hexagonal AuCu$_{6}$Sn$_{5}$ [P$\bar{6}$m2], neutral point defect Cu$_{\mathrm{i}}$, vs. pure elements, 36 atoms/cell by optB88-vdW (remark: doubtful: it includes the strain energy of another functional's geometry) → formation energy -0.55 eV
cubic Cs$_{2}$TaBr$_{6}$ [Fm$\bar{3}$m], neutral point defect Ta$_{\mathrm{i}}$, vs. pure elements, 36 atoms/cell by HSE06 (remark: doubtful: it includes the strain energy of another functional's geometry) → formation energy 2.39 eV
CaMg4Rh [Pmma], neutral Mg-on-Rh antisite, 24-atom cell, from the pure elements by PBEsol (remark: doubtful) → formation energy 1.96 eV
tetragonal V$_{2}$Co$_{2}$Au [P4/mbm], neutral point defect Co$_{\mathrm{Au}}$, vs. pure elements, 30 atoms/cell by MACE-MPA-0 (machine-learned potential) → formation energy 0.32 eV
monoclinic KLaGeSe$_{4}$ [P2$_{1}$], neutral point defect Ge$_{\mathrm{Se}}$ (site 1 of 4), vs. pure elements, 28 atoms/cell by LAK (remark: doubtful: it includes the strain energy of another functional's geometry) → formation energy 3.14 eV
cubic AuNi$_{5}$Se$_{8}$ [F$\bar{4}$3m], neutral point defect V$_{\mathrm{Se}}$ (next to 1 Au and 3 Ni), vs. pure elements, 28 atoms/cell by r2SCAN → formation energy 1.03 eV
cubic Ba$_{4}$Cu$_{3}$O$_{6}$Se [Im$\bar{3}$m], neutral point defect Ar$_{\mathrm{i}}$, vs. pure elements, 28 atoms/cell by r2SCAN → formation energy 4.22 eV
Pb2Sn2SeTe3 [R-3m], neutral H interstitial, 32-atom cell, from the pure elements by N12 (remark: doubtful: it includes the strain energy of another functional's geometry) → formation energy 1.32 eV
monoclinic Ca$_{2}$ZrSnN$_{4}$ [P2/m], neutral point defect Ca$_{\mathrm{i}}$, vs. pure elements, 32 atoms/cell by SevenNet-l3i5 (machine-learned potential) → formation energy 5.46 eV
GaBAsSb [Pmm2], neutral As vacancy, 32-atom cell, from the pure elements by PBEsol (remark: doubtful: a label or description may not fit the structure that was computed) → formation energy 0.40 eV
orthorhombic Cd$_{3}$Hg$_{3}$Zn$_{2}$Se$_{8}$ [Cmm2], neutral point defect V$_{\mathrm{Se}}$ (next to 3 Hg and 1 Zn), vs. pure elements, 32 atoms/cell by r2SCAN → formation energy 1.83 eV
trigonal Ta$_{2}$W$_{2}$S$_{3}$Se$_{5}$ [P3m1], neutral point defect V$_{\mathrm{W}}$ (site 2 of 2), vs. pure elements, 48 atoms/cell by r2SCAN+SOC (remark: doubtful: it includes the strain energy of another functional's geometry) → formation energy 5.08 eV